First-principles data

chain-C6(ad) → 2 CCC(ad) on iridium (111), chain-C6: a chain of bare carbon atoms by RPBE//rev-vdW-DF2 -> activation energy (Ea) relative to the adsorbed reactant state 2.37 eV